Computed values

Q: What does HSE06 give for the v_Ga defect in CuAu-ordered In₀.₅Ga₀.₅P (space group P-4m2)?
A: The ε(3+/+) − Ev is 0.13 eV, the Ec − ε(3+/+) is 1.64 eV, the ε(+/3-) − Ev is 1.12 eV and the Ec − ε(+/3-) is 0.64 eV.

Q: What does HSE06 give for the Ho_Zn defect in ZnGaON (space group Pca2₁) (remark: further charges may be stable; 4f levels left out)?
A: The ε(+/0) − Ev is 2.65 eV and the Ec − ε(+/0) is 0.03 eV.